First-principles data

Crystal, Space group, Functional, Average DOS within approximately ±0.2 eV of the Fermi level [states/eV per atom], Mean magnitude of the group velocity on the Fermi surface [10⁵ m/s]
trigonal CoNiSe2, No. 164, PBE+SOC, 0.843, 3.260